Simulation summary

PBEsol run on MnP-type NiSi (Pnma) finished: ω_p,min over all directions = 4.91 eV, ω_p (maximum over directions) = 5.62 eV, plasma energy along the a direction = 5.62 eV, Drude plasma frequency for E ∥ b = 5.41 eV, ħω_p,c = 4.91 eV, square root of the Fermi-surface average of v_F² = 7.15 10⁵ m/s
r2SCAN+rVV10 run on Na5Al32Ge4 (P-4m2) finished: ω_p,min over all directions = 1.09 eV, ω_p (maximum over directions) = 7.22 eV, plasma energy along the a direction = 7.22 eV, Drude plasma frequency for E ∥ b = 7.22 eV, ħω_p,c = 1.09 eV, square root of the Fermi-surface average of v_F² = 8.74 10⁵ m/s
r2SCAN run on TaW4 (I4/m, #87) finished: ω_p,min over all directions = 6.55 eV, ω_p (maximum over directions) = 6.66 eV, plasma energy along the a direction = 6.55 eV, Drude plasma frequency for E ∥ b = 6.55 eV, ħω_p,c = 6.66 eV, square root of the Fermi-surface average of v_F² = 8.71 10⁵ m/s
r2SCAN run on zirconium digermanide (Fddd, #70) finished: ω_p,min over all directions = 5.25 eV, ω_p (maximum over directions) = 5.72 eV, plasma energy along the a direction = 5.39 eV, Drude plasma frequency for E ∥ b = 5.72 eV, ħω_p,c = 5.25 eV, square root of the Fermi-surface average of v_F² = 7.87 10⁵ m/s
r2SCAN run on CuBeTe2 (R3m) finished: ω_p,min over all directions = 3.00 eV, ω_p (maximum over directions) = 3.90 eV, plasma energy along the a direction = 3.90 eV, Drude plasma frequency for E ∥ b = 3.90 eV, ħω_p,c = 3.00 eV, square root of the Fermi-surface average of v_F² = 5.39 10⁵ m/s
r2SCAN run on Ca2Ni9B (P6/mmm, #191) finished: ω_p,min over all directions = 2.40 eV, ω_p (maximum over directions) = 3.09 eV, plasma energy along the a direction = 3.09 eV, Drude plasma frequency for E ∥ b = 3.09 eV, ħω_p,c = 2.40 eV, square root of the Fermi-surface average of v_F² = 2.52 10⁵ m/s
r2SCAN run on nickel ditelluride (Pnnm, #58) finished: ω_p,min over all directions = 4.00 eV, ω_p (maximum over directions) = 4.71 eV, plasma energy along the a direction = 4.00 eV, Drude plasma frequency for E ∥ b = 4.71 eV, ħω_p,c = 4.34 eV, square root of the Fermi-surface average of v_F² = 5.44 10⁵ m/s
r2SCAN run on LiTiTa3N5 (Pmm2, #25) finished: ω_p,min over all directions = 2.01 eV, ω_p (maximum over directions) = 2.95 eV, plasma energy along the a direction = 2.83 eV, Drude plasma frequency for E ∥ b = 2.01 eV, ħω_p,c = 2.95 eV, square root of the Fermi-surface average of v_F² = 3.31 10⁵ m/s
r2SCAN run on BaCaSn2 (Pmmn, #59) finished: ω_p,min over all directions = 1.17 eV, ω_p (maximum over directions) = 2.73 eV, square root of the Fermi-surface average of v_F² = 4.04 10⁵ m/s, ρλ product = 51.5 10⁻¹⁶ Ω m², ρλ along the best axis = 32.4 10⁻¹⁶ Ω m², ρ_0λ along the worst transport axis = 124.6 10⁻¹⁶ Ω m²
r2SCAN run on Th4TiN5 (Immm, #71) finished: ω_p,min over all directions = 2.51 eV, ω_p (maximum over directions) = 4.05 eV, plasma energy along the a direction = 4.05 eV, Drude plasma frequency for E ∥ b = 3.82 eV, ħω_p,c = 2.51 eV, square root of the Fermi-surface average of v_F² = 4.17 10⁵ m/s
r2SCAN run on Ba2HfTaO6 (Fm-3m, #225) finished: ω_p,min over all directions = 3.59 eV, ω_p (maximum over directions) = 3.59 eV, plasma energy along the a direction = 3.59 eV, Drude plasma frequency for E ∥ b = 3.59 eV, ħω_p,c = 3.59 eV, square root of the Fermi-surface average of v_F² = 5.69 10⁵ m/s
r2SCAN run on ThRu3 (Cmcm, #63) finished: ω_p,min over all directions = 1.62 eV, ω_p (maximum over directions) = 4.49 eV, plasma energy along the a direction = 4.49 eV, Drude plasma frequency for E ∥ b = 1.62 eV, ħω_p,c = 4.39 eV, square root of the Fermi-surface average of v_F² = 3.66 10⁵ m/s
r2SCAN run on Cr3SnC6SbTe2 (P3m1, #156) finished: ω_p,min over all directions = 0.04 eV, ω_p (maximum over directions) = 3.57 eV, plasma energy along the a direction = 3.57 eV, Drude plasma frequency for E ∥ b = 3.57 eV, ħω_p,c = 0.04 eV, square root of the Fermi-surface average of v_F² = 5.21 10⁵ m/s
r2SCAN run on Th2Ge2SiTe (Ama2, #40) finished: ω_p,min over all directions = 0.49 eV, ω_p (maximum over directions) = 2.44 eV, plasma energy along the a direction = 2.44 eV, Drude plasma frequency for E ∥ b = 0.49 eV, ħω_p,c = 1.58 eV, square root of the Fermi-surface average of v_F² = 3.27 10⁵ m/s
r2SCAN run on Hf9N8Te8 (R-3m, #166) finished: ω_p,min over all directions = 0.73 eV, ω_p (maximum over directions) = 3.74 eV, plasma energy along the a direction = 3.74 eV, Drude plasma frequency for E ∥ b = 3.74 eV, ħω_p,c = 0.73 eV, square root of the Fermi-surface average of v_F² = 6.09 10⁵ m/s
r2SCAN run on UZr2C3 (C2/m, #12) finished: ω_p,min over all directions = 2.78 eV, ω_p (maximum over directions) = 3.08 eV, plasma energy along the a direction = 3.00 eV, Drude plasma frequency for E ∥ b = 2.86 eV, ħω_p,c = 2.80 eV, square root of the Fermi-surface average of v_F² = 2.96 10⁵ m/s